Simulation summary

DD-PBE0 on HSE06 geometries predicts that the O–Si complex (O$_{i}$–Si$_{La}$) in A-type lanthana (charge 0, spin 1/2, about C1 symmetry, nucleus: La with 7 O at 2.37 to 2.72 Å, 2.49 Å from the atom with the most spin) (remark: this charge is never the stable one; the isotropic part lacks core polarization) has an isotropic part of the ¹³⁹La hyperfine tensor of 73.9 MHz and an axial component T of the ¹³⁹La A-tensor (A∥ = a$_{iso}$ + 2T) of 28.9 MHz.